Calculated properties

Formula, Space group, Theory, Volume per atom [Å³/atom]
Ge4SSeTe2, "Cmmm, orthorhombic", vdW-DF-cx, 24.5